We ran DFT (r2SCAN) on Ge2C (space group I41/amd, #141) and found that its a-axis lattice constant is 3.480 Å, its c lattice constant is 15.07 Å, its ρ_calc is 5.725 g/cm^3, its average nearest-neighbor distance is 2.053 Å and its separation of the closest pair of atoms is 2.053 Å. When the (110) surface of LaOH (space group F-43m, #216) (7.9 Å film) is calculated with hybrid DFT (HSE06), the calculated smallest direct gap is 4.308 eV. We ran PET-OMAD-S (machine-learned potential) on CuAgSiSSe2 (space group P21) and found that its v_t (polycrystal) is 1.935 km/s and its Θ_D (elastic) is 236.2 K. We ran rev-vdW-DF2 on bismuth on the sulfur site (Bi(S)) in Al4TeSe2S (space group P3m1, #156) (1 in 4) and found that its a-axis lattice constant is 3.859 Å, its c lattice constant is 16.38 Å, its mean dopant–neighbour distance over the 3 closest atoms is 2.686 Å and its relative variation of the volume per atom is 2.425 %. When SrRhNiGa2 (space group I-4m2, #119) is calculated with DFT-PBEsol, the C33 is 105.4 GPa, the C44 is 46.47 GPa, the Poisson's ratio (Hill) is 0.281, the aggregate compressional wave velocity V_P is 4.347 km/s, the v_t (polycrystal) is 2.397 km/s and the Θ_D (elastic) is 302.8 K. When Sb substituting for Ge in HfGeO4 (space group P-421m) (1 in 4) is calculated with DFT-PBEsol, the energy of substitution is 1.76 eV. When titanium on the niobium site (Ti(Nb)) (site 1 of 4) in Nb6WIr (space group Amm2, #38) (1 in 24) is calculated with hybrid DFT (HSE06), the energy of substitution is 0.27 eV. We ran hybrid DFT (HSE06) on titanium on the lanthanum site (Ti(La)) in La2Zr2O7 pyrochlore (1 in 8) and found that its calculated maximum gap around the Fermi energy is 2.756 eV, its calculated gap between the highest occupied and lowest unoccupied levels is 2.756 eV, its total magnetic moment per cell is 1 μB and its largest local magnetic moment (spin contribution) is 0.729 μB. When gold on the platinum site (Au(Pt)) in Ca2RhPt3 (space group R-3m, #166) (1 in 12) is calculated with DFT-PBEsol, the mean density of states in a window of roughly ±0.4 eV centred on E_F is 0.554 states/eV per atom. We ran DFT (r2SCAN) on a neutral selenium monovacancy (v(Se)) (next to 1 Ga, 2 Mn and 1 V) in Mn3GaVSe8 (space group R3m, #160) (26-atom cell, from the pure elements) (remark: doubtful) and found that its defect formation enthalpy ΔH_f is 1.92 eV. We ran r2SCAN+rVV10+SOC on S substituting for Te (site 2 of 3) in Cd3SeTe2 (space group P-4m2) (1 in 8) (remark: doubtful: it includes the strain energy of another functional's geometry) and found that its energy of substitution is -0.57 eV. When neutral carbon in an interstitial position (C(i)) in Sc2CoAl8 (space group P4/mmm, #123) (33-atom cell, from the pure elements) is calculated with MS1 (remark: doubtful: it includes the strain energy of another functional's geometry), the defect formation enthalpy ΔH_f is 0.90 eV.